DFT results

Crystal  Space group  Case  Functional  Lowest Γ-point phonon frequency excluding acoustic modes (imaginary reported as negative) [cm^-1]
copper zinc lead selenide (Cu2ZnPbSe4)  I-4, tetragonal  at p = 6 GPa  r2SCAN meta-GGA  47.95